Simulation summary

formula; space group; method; ΔHf [eV per atom]
Ta2Ni2BP; Pmc21; DFT (PBE); -0.68